Calculated properties

[LDA] o-HfO2 (Pca2₁, polar) with 3.12% of O sites vacant and uncompensated, film orientation: (111), biaxial strain: +2%, cell: Hf32O62, single domain, long axis: 1, polarization direction (fluorite reference): 3 (remark: not checked against measurements): elastic constant C44 = 89 GPa, elastic constant C55 = 85 GPa, elastic constant C66 = 127 GPa
[PBEsol] Ce-alloyed polar Pca2₁ HfO2 with Ce on 6.25% of cation sites, coherently strained (001) film, +2% biaxial, disorder represented by one Hf30Ce2O64 quasirandom cell, single ferroelectric domain, 1-axis long, 3-axis parallel to the fluorite-referenced polarization (remark: not checked against measurements): elastic constant C44 = 83 GPa, elastic constant C55 = 68 GPa, elastic constant C66 = 103 GPa
[LDA] ZrO2 (polar orthorhombic, No. 29) doped with La on 12.5% of cation sites and F on 6.25% of anion sites, stress-free, one Zr28La4O60F4 SQS, monodomain, 1 = long axis, 3 = polarization direction with fluorite as the nonpolar reference (remark: not checked against measurements): elastic constant C44 = 78 GPa, elastic constant C55 = 76 GPa, elastic constant C66 = 98 GPa
[r²SCAN+rVV10] Sn-alloyed polar Pca2₁ HfO2 with Sn on 6.25% of cation sites, coherently strained (111) film, +2% biaxial, disorder represented by one Hf30Sn2O64 quasirandom cell, single ferroelectric domain, 1-axis long, 3-axis parallel to the fluorite-referenced polarization (remark: not checked against measurements): elastic constant C44 = 91 GPa, elastic constant C55 = 67 GPa, elastic constant C66 = 118 GPa
[r²SCAN] Pca2_1 ZrO2:(Y,Ge) with 12.5% Y and 6.25% Ge on the cation sublattice and 3.12% charge-compensating V_O on the O sublattice, stress-free, one Zr26Y4Ge2O62 SQS, monodomain, 1 = long axis, 3 = polarization direction with fluorite as the nonpolar reference (remark: not checked against measurements; the polar phase is strongly distorted): elastic constant C44 = 56 GPa, elastic constant C55 = 57 GPa, elastic constant C66 = 84 GPa
[LDA] polar orthorhombic (Pca21) ZrO2 with Sr on 3.12% of the cation sites and compensating vacancies on 1.56% of the O sites, (001) film at +3% biaxial strain, one quasi-random Zr31SrO63 cell, single domain, axis 1 the long one and 3 along the polarization as counted from fluorite (remark: not checked against measurements): elastic constant C44 = 75 GPa, elastic constant C55 = 59 GPa, elastic constant C66 = 87 GPa
[LDA] Er-doped polar orthorhombic HfO2 (Pca2₁) with Er on 6.25% of cation sites and charge-compensating vacancies on 1.56% of O sites, coherently strained (001) film, +2% biaxial, disorder represented by one Hf30Er2O63 quasirandom cell, single ferroelectric domain, 1-axis long, 3-axis parallel to the fluorite-referenced polarization (remark: not checked against measurements): elastic constant C44 = 86 GPa, elastic constant C55 = 77 GPa, elastic constant C66 = 110 GPa
[r²SCAN+rVV10] Y-doped polar orthorhombic ZrO2 (Pca2₁) with Y on 6.25% of cation sites and charge-compensating vacancies on 1.56% of O sites, coherently strained (111) film, -2% biaxial, disorder represented by one Zr30Y2O63 quasirandom cell, single ferroelectric domain, 1-axis long, 3-axis parallel to the fluorite-referenced polarization (remark: not checked against measurements): elastic constant C44 = 83 GPa, elastic constant C55 = 83 GPa, elastic constant C66 = 118 GPa
[LDA] Ca-doped polar orthorhombic ZrO2 (Pca2₁) with Ca on 3.12% of cation sites and charge-compensating vacancies on 1.56% of O sites, stress-free, one Zr31CaO63 SQS, monodomain, 1 = long axis, 3 = polarization direction with fluorite as the nonpolar reference (remark: not checked against measurements): elastic constant C44 = 82 GPa, elastic constant C55 = 84 GPa, elastic constant C66 = 117 GPa
[r²SCAN+rVV10] La,Ta-codoped polar orthorhombic HfO2 (Pca2₁) with 6.25% La and 6.25% Ta on the cation sites, stress-free, one Hf28La2Ta2O64 SQS, monodomain, 1 = long axis, 3 = polarization direction with fluorite as the nonpolar reference (remark: not checked against measurements): elastic constant C44 = 93 GPa, elastic constant C55 = 90 GPa, elastic constant C66 = 129 GPa
[HSE06] Sm-doped polar orthorhombic Hf0.5Zr0.5O2 (Pca2₁) with Sm on 6.25% of cation sites and charge-compensating vacancies on 1.56% of O sites, stress-free, one Hf15Zr15Sm2O63 SQS, monodomain, 1 = long axis, 3 = polarization direction with fluorite as the nonpolar reference (remark: not checked against measurements): elastic constant C44 = 88 GPa, elastic constant C55 = 74 GPa, elastic constant C66 = 111 GPa
[LDA] o-ZrO2 (Pca2₁, polar) with 1.56% of O sites vacant and uncompensated, film orientation: (111), biaxial strain: 0%, cell: Zr32O63, single domain, long axis: 1, polarization direction (fluorite reference): 3 (remark: not checked against measurements): elastic constant C44 = 86 GPa, elastic constant C55 = 94 GPa, elastic constant C66 = 131 GPa
[r²SCAN+rVV10] Mg-doped polar orthorhombic ZrO2 (Pca2₁) with Mg on 3.12% of cation sites and charge-compensating vacancies on 1.56% of O sites, stress-free, one Zr31MgO63 SQS, monodomain, 1 = long axis, 3 = polarization direction with fluorite as the nonpolar reference (remark: not checked against measurements): elastic constant C44 = 81 GPa, elastic constant C55 = 80 GPa, elastic constant C66 = 115 GPa
[r²SCAN] Fe-doped polar orthorhombic Hf0.5Zr0.5O2 (Pca2₁) with Fe on 12.5% of cation sites and charge-compensating vacancies on 3.12% of O sites, stress-free, one Hf14Zr14Fe4O62 SQS, monodomain, 1 = long axis, 3 = polarization direction with fluorite as the nonpolar reference (remark: not checked against measurements): elastic constant C44 = 73 GPa, elastic constant C55 = 53 GPa, elastic constant C66 = 86 GPa
[r²SCAN] polar orthorhombic (Pca21) HfO2 with Ti on 6.25% of the cation sites, (111) film at -2% biaxial strain, one quasi-random Hf30Ti2O64 cell, single domain, axis 1 the long one and 3 along the polarization as counted from fluorite (remark: not checked against measurements): elastic constant C44 = 97 GPa, elastic constant C55 = 101 GPa, elastic constant C66 = 145 GPa
[r²SCAN+rVV10] Y-doped polar orthorhombic Hf0.5Zr0.5O2 (Pca2₁) with Y on 18.8% of cation sites and charge-compensating vacancies on 4.69% of O sites, stress-free, one Hf13Zr13Y6O61 SQS, monodomain, 1 = long axis, 3 = polarization direction with fluorite as the nonpolar reference (remark: not checked against measurements; the polar phase is strongly distorted; a more distorted form of the stress-free polar phase is lower): elastic constant C44 = 72 GPa, elastic constant C55 = 64 GPa, elastic constant C66 = 88 GPa
[r²SCAN] polar orthorhombic (Pca21) ZrO2 with uncompensated vacancies on 4.69% of the O sites, stress-free, Zr32O61 cell, single domain, axis 1 the long one and 3 along the polarization as counted from fluorite (remark: not checked against measurements): elastic constant C44 = 85 GPa, elastic constant C55 = 85 GPa, elastic constant C66 = 122 GPa
[r²SCAN] Pca2_1 ZrO2:(La,Ce) with 12.5% La and 6.25% Ce on the cation sublattice and 3.12% charge-compensating V_O on the O sublattice, stress-free, one Zr26La4Ce2O62 SQS, monodomain, 1 = long axis, 3 = polarization direction with fluorite as the nonpolar reference (remark: not checked against measurements; the polar phase is strongly distorted): elastic constant C44 = 67 GPa, elastic constant C55 = 58 GPa, elastic constant C66 = 76 GPa
[r²SCAN+rVV10] Pca2_1 ZrO2:Sn with 3.12% Sn on the cation sublattice and 3.12% uncompensated O vacancies on the O sublattice, stress-free, one Zr31SnO62 SQS, monodomain, 1 = long axis, 3 = polarization direction with fluorite as the nonpolar reference (remark: not checked against measurements): elastic constant C44 = 82 GPa, elastic constant C55 = 82 GPa, elastic constant C66 = 110 GPa
[r²SCAN+rVV10] Sb-doped polar orthorhombic Hf0.5Zr0.5O2 (Pca2₁) with Sb on 18.8% of cation sites and charge-compensating vacancies on 4.69% of O sites, stress-free, one Hf13Zr13Sb6O61 SQS, monodomain, 1 = long axis, 3 = polarization direction with fluorite as the nonpolar reference (remark: not checked against measurements): elastic constant C44 = 78 GPa, elastic constant C55 = 60 GPa, elastic constant C66 = 96 GPa
[PBEsol] Mg-doped polar orthorhombic HfO2 (Pca2₁) with Mg on 3.12% of cation sites and charge-compensating vacancies on 1.56% of O sites, coherently strained (111) film, +2% biaxial, disorder represented by one Hf31MgO63 quasirandom cell, single ferroelectric domain, 1-axis long, 3-axis parallel to the fluorite-referenced polarization (remark: not checked against measurements): elastic constant C44 = 76 GPa, elastic constant C55 = 63 GPa, elastic constant C66 = 103 GPa
[HSE06] Y-doped polar orthorhombic Hf0.5Zr0.5O2 (Pca2₁) with Y on 6.25% of cation sites and charge-compensating vacancies on 1.56% of O sites, stress-free, one Hf15Zr15Y2O63 SQS, monodomain, 1 = long axis, 3 = polarization direction with fluorite as the nonpolar reference (remark: not checked against measurements): elastic constant C44 = 88 GPa, elastic constant C55 = 76 GPa, elastic constant C66 = 114 GPa
[r²SCAN+rVV10] Gd-doped polar orthorhombic Hf0.5Zr0.5O2 (Pca2₁) with Gd on 6.25% of cation sites and charge-compensating vacancies on 1.56% of O sites, coherently strained (001) film, +3% biaxial, disorder represented by one Hf15Zr15Gd2O63 quasirandom cell, single ferroelectric domain, 1-axis long, 3-axis parallel to the fluorite-referenced polarization (remark: not checked against measurements): elastic constant C44 = 77 GPa, elastic constant C55 = 42 GPa, elastic constant C66 = 80 GPa
[LDA] Gd,Nb-codoped polar orthorhombic ZrO2 (Pca2₁) with 6.25% Gd and 6.25% Nb on the cation sites, stress-free, one Zr28Gd2Nb2O64 SQS, monodomain, 1 = long axis, 3 = polarization direction with fluorite as the nonpolar reference (remark: not checked against measurements): elastic constant C44 = 83 GPa, elastic constant C55 = 89 GPa, elastic constant C66 = 125 GPa
[r²SCAN] polar orthorhombic (Pca21) ZrO2 with Ce on 6.25% of the cation sites, (111) film at +1% biaxial strain, one quasi-random Zr30Ce2O64 cell, single domain, axis 1 the long one and 3 along the polarization as counted from fluorite (remark: not checked against measurements): elastic constant C44 = 80 GPa, elastic constant C55 = 69 GPa, elastic constant C66 = 105 GPa
[HSE06] Te-alloyed polar Pca2₁ HfO2 with Te on 6.25% of cation sites, stress-free, one Hf30Te2O64 SQS, monodomain, 1 = long axis, 3 = polarization direction with fluorite as the nonpolar reference (remark: not checked against measurements): elastic constant C44 = 97 GPa, elastic constant C55 = 90 GPa, elastic constant C66 = 126 GPa
[LDA] Fe-doped polar orthorhombic ZrO2 (Pca2₁) with Fe on 12.5% of cation sites and charge-compensating vacancies on 3.12% of O sites, stress-free, one Zr28Fe4O62 SQS, monodomain, 1 = long axis, 3 = polarization direction with fluorite as the nonpolar reference (remark: not checked against measurements; the gap is narrow, which makes responses unsure): elastic constant C44 = 64 GPa, elastic constant C55 = 55 GPa, elastic constant C66 = 82 GPa
[r²SCAN+rVV10] polar orthorhombic (Pca21) ZrO2 with Ge on 6.25% of the cation sites and uncompensated vacancies on 3.12% of the O sites, stress-free, one quasi-random Zr30Ge2O62 cell, single domain, axis 1 the long one and 3 along the polarization as counted from fluorite (remark: not checked against measurements): elastic constant C44 = 80 GPa, elastic constant C55 = 75 GPa, elastic constant C66 = 100 GPa
[r²SCAN+rVV10] Pca2_1 ZrO2:Ge with 6.25% Ge on the cation sublattice and 1.56% uncompensated O vacancies on the O sublattice, stress-free, one Zr30Ge2O63 SQS, monodomain, 1 = long axis, 3 = polarization direction with fluorite as the nonpolar reference (remark: not checked against measurements): elastic constant C44 = 78 GPa, elastic constant C55 = 71 GPa, elastic constant C66 = 106 GPa
[r²SCAN] Al,Ta-codoped polar orthorhombic ZrO2 (Pca2₁) with 6.25% Al and 6.25% Ta on the cation sites, coherently strained (001) film, -2% biaxial, disorder represented by one Zr28Al2Ta2O64 quasirandom cell, single ferroelectric domain, 1-axis long, 3-axis parallel to the fluorite-referenced polarization (remark: not checked against measurements): elastic constant C44 = 85 GPa, elastic constant C55 = 84 GPa, elastic constant C66 = 97 GPa
[PBEsol] Al,V-codoped polar orthorhombic HfO2 (Pca2₁) with 6.25% Al and 6.25% V on the cation sites, stress-free, one Hf28Al2V2O64 SQS, monodomain, 1 = long axis, 3 = polarization direction with fluorite as the nonpolar reference (remark: not checked against measurements): elastic constant C44 = 76 GPa, elastic constant C55 = 37 GPa, elastic constant C66 = 84 GPa
[LDA] Pca2_1 Hf0.5Zr0.5O2:(La,Al) with 6.25% La and 6.25% Al on the cation sublattice and 3.12% charge-compensating V_O on the O sublattice, stress-free, one Hf14Zr14La2Al2O62 SQS, monodomain, 1 = long axis, 3 = polarization direction with fluorite as the nonpolar reference (remark: not checked against measurements; the polar phase is strongly distorted): elastic constant C44 = 54 GPa, elastic constant C55 = 49 GPa, elastic constant C66 = 63 GPa